{"compound": "Si(111) capped by a monolayer of H, one on each topmost Si", "system": "etch step (*Si)2SiI2 + I(g) → (*Si)SiI3 + *Si• (I• breaking the Si-Si back bond; once the site has reacted with 1 HI), 1.15 nm² surface cell", "method": "r2SCAN+rVV10", "remark": "the path was followed in a higher electronic state", "bond distance of the new Si–I bond in the final state [Å]": 2.48}